Calculated properties

* gas-phase silylation Cu(iPr-amd) + Si2H6 → Cu(SiH3) + SiH3N(C(CH3)(NCH(CH3)2))(CH(CH3)2), iPr-amd: N,N'-diisopropylacetamidinate: transition-state theory with Eckart tunneling on ωB97M-V//ωB97X-D3(BJ) (remark: not checked against measurements; overstated, as the saddle lies below the reactants) log10 of the ratio of reaction rate to collision rate at 100 °C in the high-pressure limit -0.9, log10 of the ratio of reaction rate to collision rate at 200 °C in the high-pressure limit -2.0, log10 of the ratio of reaction rate to collision rate at 300 °C in the high-pressure limit -2.7
* gas-phase reaction between SiBr₄ and SiHCl yielding the insertion product SiHBrClSiBr₃: transition-state theory with Eckart tunneling on ωB97M-V//ωB97X-D3(BJ) (remark: this method missed its lab check on rates; may be far slower at low pressure) log10 of the ratio of reaction rate to collision rate at 100 °C in the high-pressure limit -6.4, log10 of the ratio of reaction rate to collision rate at 200 °C in the high-pressure limit -6.1, log10 of the ratio of reaction rate to collision rate at 300 °C in the high-pressure limit -5.9, log10 of the ratio of reaction rate to collision rate at 400 °C in the high-pressure limit -5.7
* gas-phase oxidative addition Ir(C2H4)Cp + CH4 → IrH(C2H4)(CH3)Cp: transition-state theory with Eckart tunneling on ωB97M-V//ωB97X-D3(BJ) (remark: this method missed its lab check on rates; overstated, as the saddle lies below the reactants; may be far slower at low pressure) log10 of the ratio of reaction rate to collision rate at 100 °C in the high-pressure limit -0.5, log10 of the ratio of reaction rate to collision rate at 200 °C in the high-pressure limit -1.2, log10 of the ratio of reaction rate to collision rate at 300 °C in the high-pressure limit -1.6, log10 of the ratio of reaction rate to collision rate at 400 °C in the high-pressure limit -1.9
* protolytic ligand exchange Zr(N(CH₃)₂)4 + N₂H₄ → Zr(N(CH₃)₂)3(NH₂NH) + HN(CH₃)₂ in the gas phase: transition-state theory with Eckart tunneling on ωB97M-V//ωB97X-D3(BJ) (remark: this method missed its lab check on rates; overstated, as the saddle lies below the reactants) log10 of the ratio of reaction rate to collision rate at 100 °C in the high-pressure limit -4.3, log10 of the ratio of reaction rate to collision rate at 200 °C in the high-pressure limit -4.7, log10 of the ratio of reaction rate to collision rate at 300 °C in the high-pressure limit -4.9, log10 of the ratio of reaction rate to collision rate at 400 °C in the high-pressure limit -4.9
* gas-phase reaction SiBr₃NH₂ + NH₃ → SiBr₂(NH₂)₂ + HBr: transition-state theory with Eckart tunneling on ωB97M-V//ωB97X-D3(BJ) (remark: this method missed its lab check on rates) log10 of the ratio of reaction rate to collision rate at 100 °C in the high-pressure limit -7.6, log10 of the ratio of reaction rate to collision rate at 200 °C in the high-pressure limit -7.2, log10 of the ratio of reaction rate to collision rate at 300 °C in the high-pressure limit -6.8, log10 of the ratio of reaction rate to collision rate at 400 °C in the high-pressure limit -6.6
* gas-phase reaction Mo(OH)₃F₃ + H₂O → Mo(OH)₄F₂ + HF: transition-state theory with Eckart tunneling on ωB97M-V//ωB97X-D3(BJ) (remark: this method missed its lab check on rates) log10 of the ratio of reaction rate to collision rate at 100 °C in the high-pressure limit -11.1, log10 of the ratio of reaction rate to collision rate at 200 °C in the high-pressure limit -9.9, log10 of the ratio of reaction rate to collision rate at 300 °C in the high-pressure limit -9.0, log10 of the ratio of reaction rate to collision rate at 400 °C in the high-pressure limit -8.4
* gas-phase protolysis Ru(CH2CHCH2)2(cod) + HI → Ru(CH2CHCH2)(cod)I + CH3CHCH2, cod: 1,5-cyclooctadiene: transition-state theory with Eckart tunneling on ωB97M-V//ωB97X-D3(BJ) (remark: this method missed its lab check on rates) log10 of the ratio of reaction rate to collision rate at 100 °C in the high-pressure limit -9.8, log10 of the ratio of reaction rate to collision rate at 200 °C in the high-pressure limit -8.7, log10 of the ratio of reaction rate to collision rate at 300 °C in the high-pressure limit -7.9, log10 of the ratio of reaction rate to collision rate at 400 °C in the high-pressure limit -7.4
* gas-phase ligand exchange Cu(P(CH3)3)(acac) + SiH2Cl2 → Cu(P(CH3)3)Cl + SiH2ClOC(CH3)(CHC(CH3)(O)), acac: acetylacetonate: transition-state theory with Eckart tunneling on ωB97M-V//ωB97X-D3(BJ) (remark: not checked against measurements; overstated, as the saddle lies below the reactants) log10 of the ratio of reaction rate to collision rate at 100 °C in the high-pressure limit -7.9, log10 of the ratio of reaction rate to collision rate at 200 °C in the high-pressure limit -7.8, log10 of the ratio of reaction rate to collision rate at 300 °C in the high-pressure limit -7.6, log10 of the ratio of reaction rate to collision rate at 400 °C in the high-pressure limit -7.6
* gas-phase reaction GaF₃ + PH₃ → Ga(PH₂)F₂ + HF: transition-state theory with Eckart tunneling on ωB97M-V//ωB97X-D3(BJ) (remark: this method missed its lab check on rates) log10 of the ratio of reaction rate to collision rate at 100 °C in the high-pressure limit -9.4, log10 of the ratio of reaction rate to collision rate at 200 °C in the high-pressure limit -8.3, log10 of the ratio of reaction rate to collision rate at 300 °C in the high-pressure limit -7.5, log10 of the ratio of reaction rate to collision rate at 400 °C in the high-pressure limit -6.9
* gas-phase reaction RhCl₃ + H₂O₂ → Rh(OOH)Cl₂ + HCl: transition-state theory with Eckart tunneling on ωB97M-V//ωB97X-D3(BJ) (remark: this method missed its lab check on rates; a ground state's spin is unsure; overstated, as the saddle lies below the reactants) log10 of the ratio of reaction rate to collision rate at 100 °C in the high-pressure limit -0.7, log10 of the ratio of reaction rate to collision rate at 200 °C in the high-pressure limit -1.6, log10 of the ratio of reaction rate to collision rate at 300 °C in the high-pressure limit -2.2, log10 of the ratio of reaction rate to collision rate at 400 °C in the high-pressure limit -2.6
* the gas-phase ligand exchange BCl3 + Si(CH3)3(N(CH3)2) → BCl2N(CH3)2 + SiCl(CH3)3: transition-state theory with Eckart tunneling on ωB97M-V//ωB97X-D3(BJ) (remark: not checked against measurements; overstated, as the saddle lies below the reactants) log10 of the ratio of reaction rate to collision rate at 100 °C in the high-pressure limit -7.5, log10 of the ratio of reaction rate to collision rate at 200 °C in the high-pressure limit -7.5, log10 of the ratio of reaction rate to collision rate at 300 °C in the high-pressure limit -7.4, log10 of the ratio of reaction rate to collision rate at 400 °C in the high-pressure limit -7.3
* gas-phase abstraction Ru(CH3)Cp(CO)2 + NH2 → Ru(CH2)Cp(CO)2 + NH3: transition-state theory with Eckart tunneling on ωB97M-V//ωB97X-D3(BJ) (remark: not checked against measurements) log10 of the ratio of reaction rate to collision rate at 100 °C in the high-pressure limit -6.3, log10 of the ratio of reaction rate to collision rate at 200 °C in the high-pressure limit -5.9, log10 of the ratio of reaction rate to collision rate at 300 °C in the high-pressure limit -5.6, log10 of the ratio of reaction rate to collision rate at 400 °C in the high-pressure limit -5.4
* the gas-phase abstraction Rh(EtCp)(chd) + CH3 → Rh(cyclo[C(CHCH3)CHCHCHCH])(chd) + CH4, chd: 1,3-cyclohexadiene: transition-state theory with Eckart tunneling on ωB97M-V//ωB97X-D3(BJ) (remark: not checked against measurements) log10 of the ratio of reaction rate to collision rate at 100 °C in the high-pressure limit -8.7, log10 of the ratio of reaction rate to collision rate at 200 °C in the high-pressure limit -7.8, log10 of the ratio of reaction rate to collision rate at 300 °C in the high-pressure limit -7.2, log10 of the ratio of reaction rate to collision rate at 400 °C in the high-pressure limit -6.7
* the gas-phase protolysis SiBr4 + CH3SH → SiBr3SCH3 + HBr: transition-state theory with Eckart tunneling on ωB97M-V//ωB97X-D3(BJ) (remark: this method missed its lab check on rates; part of the path wasn't followed, so the barrier may be higher) log10 of the ratio of reaction rate to collision rate at 100 °C in the high-pressure limit -21.0, log10 of the ratio of reaction rate to collision rate at 200 °C in the high-pressure limit -17.6, log10 of the ratio of reaction rate to collision rate at 300 °C in the high-pressure limit -15.4, log10 of the ratio of reaction rate to collision rate at 400 °C in the high-pressure limit -13.8
* gas-phase reaction Al(C₂H₅)F₂ + HF → AlF₃ + C₂H₆: transition-state theory with Eckart tunneling on ωB97M-V//ωB97X-D3(BJ) (remark: this method missed its lab check on rates; overstated, as the saddle lies below the reactants) log10 of the ratio of reaction rate to collision rate at 100 °C in the high-pressure limit -1.4, log10 of the ratio of reaction rate to collision rate at 200 °C in the high-pressure limit -2.0, log10 of the ratio of reaction rate to collision rate at 300 °C in the high-pressure limit -2.3, log10 of the ratio of reaction rate to collision rate at 400 °C in the high-pressure limit -2.5
* gas-phase ligand exchange between Ti(CH₃)Cl₃ and Al(C₂H₅)₃ to form Ti(C₂H₅)Cl₃ and Al(C₂H₅)₂(CH₃): transition-state theory with Eckart tunneling on ωB97M-V//ωB97X-D3(BJ) (remark: not checked against measurements) log10 of the ratio of reaction rate to collision rate at 100 °C in the high-pressure limit -8.9, log10 of the ratio of reaction rate to collision rate at 200 °C in the high-pressure limit -8.5, log10 of the ratio of reaction rate to collision rate at 300 °C in the high-pressure limit -8.2, log10 of the ratio of reaction rate to collision rate at 400 °C in the high-pressure limit -8.0
* gas-phase ligand substitution of MoF₅ with SiH₃N(CH₃)₂, giving Mo(N(CH₃)₂)F₄ and releasing SiH₃F: transition-state theory with Eckart tunneling on ωB97M-V//ωB97X-D3(BJ) (ωB97X-V for some structures) (remark: not checked against measurements; overstated, as the saddle lies below the reactants) log10 of the ratio of reaction rate to collision rate at 100 °C in the high-pressure limit 0.0, log10 of the ratio of reaction rate to collision rate at 200 °C in the high-pressure limit -0.6, log10 of the ratio of reaction rate to collision rate at 300 °C in the high-pressure limit -1.6, log10 of the ratio of reaction rate to collision rate at 400 °C in the high-pressure limit -2.3
* gas-phase protolysis Pt(CH2CHCH2)2 + CH3C(O)OH → Pt(CH2CHCH2)(CH3C(O)O) + CH3CHCH2: transition-state theory with Eckart tunneling on ωB97M-V//ωB97X-D3(BJ) (remark: this method missed its lab check on rates; part of the path wasn't followed, so the barrier may be higher) log10 of the ratio of reaction rate to collision rate at 100 °C in the high-pressure limit -12.9, log10 of the ratio of reaction rate to collision rate at 200 °C in the high-pressure limit -11.4, log10 of the ratio of reaction rate to collision rate at 300 °C in the high-pressure limit -10.4, log10 of the ratio of reaction rate to collision rate at 400 °C in the high-pressure limit -9.7
* gas-phase ligand exchange between BBr(CH₃)₂ and Al(CH₃)₃ to form B(CH₃)₃ and Al(CH₃)₂Br: transition-state theory with Eckart tunneling on ωB97M-V//ωB97X-D3(BJ) (remark: not checked against measurements; overstated, as the saddle lies below the reactants) log10 of the ratio of reaction rate to collision rate at 100 °C in the high-pressure limit -3.7, log10 of the ratio of reaction rate to collision rate at 200 °C in the high-pressure limit -4.2, log10 of the ratio of reaction rate to collision rate at 300 °C in the high-pressure limit -4.4, log10 of the ratio of reaction rate to collision rate at 400 °C in the high-pressure limit -4.6
* bimolecular oxidative-addition reaction between CuI(g) and CH₄(g) producing CuH(CH₃)I(g): transition-state theory with Eckart tunneling on ωB97M-V//ωB97X-D3(BJ) (remark: this method missed its lab check on rates; needs a change of spin, so may be far slower; may be far slower at low pressure; a path in another spin may be far faster) log10 reaction probability per collision (100 °C, triplet channel, high-pressure limit) -52.2, log10 reaction probability per collision (200 °C, triplet channel, high-pressure limit) -41.5, log10 reaction probability per collision (300 °C, triplet channel, high-pressure limit) -34.4, log10 reaction probability per collision (400 °C, triplet channel, high-pressure limit) -29.4
* gas-phase ligand substitution of Si(OCH₃)₄ with SiH₃N(CH₃)₂, giving Si(N(CH₃)₂)(OCH₃)₃ and releasing SiH₃OCH₃: transition-state theory with Eckart tunneling on ωB97M-V//ωB97X-D3(BJ) (remark: not checked against measurements) log10 of the ratio of reaction rate to collision rate at 100 °C in the high-pressure limit -13.9, log10 of the ratio of reaction rate to collision rate at 200 °C in the high-pressure limit -12.6, log10 of the ratio of reaction rate to collision rate at 300 °C in the high-pressure limit -11.8, log10 of the ratio of reaction rate to collision rate at 400 °C in the high-pressure limit -11.1
* gas-phase reaction of WOF₄ with (CH₃)₃CNH₂ giving WO((CH₃)₃CNH)F₃ and HF: transition-state theory with Eckart tunneling on ωB97M-V//ωB97X-D3(BJ) (remark: this method missed its lab check on rates) log10 of the ratio of reaction rate to collision rate at 100 °C in the high-pressure limit -8.4, log10 of the ratio of reaction rate to collision rate at 200 °C in the high-pressure limit -7.6, log10 of the ratio of reaction rate to collision rate at 300 °C in the high-pressure limit -7.1, log10 of the ratio of reaction rate to collision rate at 400 °C in the high-pressure limit -6.8
* gas-phase ligand exchange PtH2(MeCp)(CH3) + SiH4 → PtH3(MeCp) + SiH3CH3: transition-state theory with Eckart tunneling on ωB97M-V//ωB97X-D3(BJ) (remark: not checked against measurements; a far lower saddle may exist) log10 of the ratio of reaction rate to collision rate at 100 °C in the high-pressure limit -32.4, log10 of the ratio of reaction rate to collision rate at 200 °C in the high-pressure limit -26.5, log10 of the ratio of reaction rate to collision rate at 300 °C in the high-pressure limit -22.6, log10 of the ratio of reaction rate to collision rate at 400 °C in the high-pressure limit -19.9